First-principles data

r2SCAN+rVV10 predicts that a C atom (in C12H9Co2O6; bonded to O and Co; C-O 1.14 Å, C-Co 1.77 Å; one of 3 alike) of reacted dicobalt hexacarbonyl tert-butylacetylene (split into C12H9Co2O6 (on N and Si) and H (on N)) on bare (0001)-oriented β-Si3N4 surface (coverage 0.67 per nm²) (remark: the surface is metastable, as it has a lower form; other products may be lower) has a height above the adsorbate-free surface's top heavy atom of 3.7 Å. r2SCAN+rVV10 gives an F atom (in F4Mo; bonded to Mo; F-Mo 1.91 Å) of reacted MoF6 (split into F4MoO (with O from the slab, on O and Ti) and 2 × F (on Ti)) on bare (110)-oriented surface of rutile-structured TiO2 (coverage 0.87 per nm²) (remark: other products may be lower) a height above the adsorbate-free surface's top heavy atom of 1.8 Å. r2SCAN+rVV10 gives a C atom (in C12H14O3Y; bonded to 3 C and Y; C-C 1.41 to 1.50 Å, C-Y 2.69 Å) of the adsorbed product of the step O-Y(MeCp)2* + O3 → O-Y(MeCp)(MeCpO3)* (earlier: Y(MeCp)3 binds at O-H and loses MeCp as MeCpH) on α-cristobalite SiO2(101) with 4.9 single silanols per nm² (coverage 0.61 per nm²) (remark: the product may have lower forms) a height above the adsorbate-free surface's top heavy atom of 2.6 Å. r2SCAN+rVV10 predicts that an Al atom (in C3H8AlO2; bonded to 2 O, and to 3 O of the surface) of the adsorbed product of the step O-AlMe(OiPr)* + H2O → O-Al(OH)(OiPr)* + CH4 (earlier: AlMe2(OiPr) monomer binds at O-H and loses Me as CH4) on hydroxyl-terminated α-Al2O3(0001) at a bridging OH coverage of 15.3 nm⁻² (coverage 0.73 per nm²) (remark: the product may have lower forms) has a height above the adsorbate-free surface's top heavy atom of 1.0 Å. r2SCAN+rVV10 gives a Hf atom (in C6H18HfN3; bonded to 2 N and 2 H, and to 2 Ge of the surface) of the adsorbed product of the step Hf(NMe2)3* → Hf(NMe2)2* + NMe2* (earlier: Hf(NMe2)4 dissociates at its bond to NMe2) on clean Ge(100)-p(2×2) with buckled dimers (coverage 0.78 per nm²) (remark: the product may have lower forms) a height above the adsorbate-free surface's top heavy atom of 0.8 Å. r2SCAN+rVV10 predicts that an F atom (in a molecule with no bond to the surface; bonded to Cl; F-Cl 1.60 Å) of intact adsorbed ClF3 on fluorinated (-111) face of monoclinic-phase HfO2 carrying 18.3 fluorine atoms per square nanometer (coverage 0.76 per nm²) (remark: the surface is metastable, as it has a lower form; partly dissociated, with a bond stretched by over 18%; a bond of the surface opens) has a height above the adsorbate-free surface's top heavy atom of 2.1 Å.